[DFT (r2SCAN)] praseodymium gallate (Pnma, no. 62): lattice thermal conductivity in its best direction at 300 K by the Boltzmann equation in r2SCAN = 6.56 W/(m K)
[r2SCAN+rVV10] ottemannite tin sesquisulfide: lattice thermal conductivity in its best direction at 300 K by the Boltzmann equation in r2SCAN = 4.51 W/(m K)
[DFT (r2SCAN)] CuBe2GaTe4 (I-4), temperature: 300: lattice thermal conductivity in its best direction at 300 K by the Boltzmann equation in r2SCAN = 18.11 W/(m K), mean lattice thermal conductivity with one isotope of each element at 300 K by the Boltzmann equation in r2SCAN = 18.49 W/(m K), share of the heat-carrying phonons' scattering that is by four-phonon collisions at 300 K by the Boltzmann equation in r2SCAN = 8.9 %, free path beyond which half of the heat is carried at 300 K by the Boltzmann equation in r2SCAN = 224.1 nm, lattice thermal conductivity along a at 300 K by the Boltzmann equation in r2SCAN = 18.11 W/(m K), lattice thermal conductivity along b at 300 K by the Boltzmann equation in r2SCAN = 18.11 W/(m K)
[DFT (r2SCAN)] CdZn3Se4 (P-43m, no. 215): lattice thermal conductivity in its best direction at 300 K by the Boltzmann equation in r2SCAN = 8.30 W/(m K), rise in the lattice thermal conductivity in r2SCAN at 300 K with one isotope of each element = 2.7 %
[DFT (r2SCAN)] stannite copper zinc germanium sulfide (I-42m, no. 121): lattice thermal conductivity in its best direction at 300 K by the Boltzmann equation in r2SCAN = 9.76 W/(m K)
[DFT (r2SCAN)] tricalcium aluminate (I4/mmm, no. 139): lattice thermal conductivity in its best direction at 300 K by the Boltzmann equation in r2SCAN = 8.49 W/(m K), rise in the lattice thermal conductivity in r2SCAN at 300 K with one isotope of each element = 0.39 %
[DFT (r2SCAN)] K2NiF4-type Ba2ZrO4: lattice thermal conductivity in its best direction at 300 K by the Boltzmann equation in r2SCAN = 3.93 W/(m K)
[DFT (r2SCAN)] CaGd2Te4 (I-42d), temperature: 300 (remark: without scattering by spins): lattice thermal conductivity in its best direction at 300 K by the Boltzmann equation in r2SCAN = 0.49 W/(m K), mean lattice thermal conductivity with one isotope of each element at 300 K by the Boltzmann equation in r2SCAN = 0.47 W/(m K), lattice thermal conductivity along a at 300 K by the Boltzmann equation in r2SCAN = 0.45 W/(m K), lattice thermal conductivity along b at 300 K by the Boltzmann equation in r2SCAN = 0.45 W/(m K), lattice thermal conductivity along c at 300 K by the Boltzmann equation in r2SCAN = 0.49 W/(m K)
[r2SCAN+rVV10] Cu2MgSnTe4 (I-42m, no. 121): lattice thermal conductivity in its best direction at 300 K by the Boltzmann equation in r2SCAN = 6.46 W/(m K)
[DFT (r2SCAN)] Sc2InO (P6_3/mmc, no. 194), temperature: 300 (remark: without scattering by electrons; metallic, and in good metals electrons carry most of the heat; the lattice part leaves out scattering by electrons, so may be too high): lattice thermal conductivity in its best direction at 300 K by the Boltzmann equation in r2SCAN = 11.30 W/(m K), mean lattice thermal conductivity with one isotope of each element at 300 K by the Boltzmann equation in r2SCAN = 9.98 W/(m K), lattice thermal conductivity along a at 300 K by the Boltzmann equation in r2SCAN = 11.30 W/(m K), lattice thermal conductivity along b at 300 K by the Boltzmann equation in r2SCAN = 11.30 W/(m K), lattice thermal conductivity along c at 300 K by the Boltzmann equation in r2SCAN = 7.30 W/(m K)
[DFT (r2SCAN)] CaPtTeO6 (P312, no. 149): lattice thermal conductivity in its best direction at 300 K by the Boltzmann equation in r2SCAN = 19.40 W/(m K)
[DFT (r2SCAN)] Cu2BeGeSe4 (I-4, no. 82), temperature: 300: lattice thermal conductivity in its best direction at 300 K by the Boltzmann equation in r2SCAN = 7.70 W/(m K), mean lattice thermal conductivity with one isotope of each element at 300 K by the Boltzmann equation in r2SCAN = 7.75 W/(m K), share of the heat-carrying phonons' scattering that is by four-phonon collisions at 300 K by the Boltzmann equation in r2SCAN = 13.1 %, free path beyond which half of the heat is carried at 300 K by the Boltzmann equation in r2SCAN = 136.0 nm, lattice thermal conductivity along a at 300 K by the Boltzmann equation in r2SCAN = 7.62 W/(m K), lattice thermal conductivity along b at 300 K by the Boltzmann equation in r2SCAN = 7.62 W/(m K)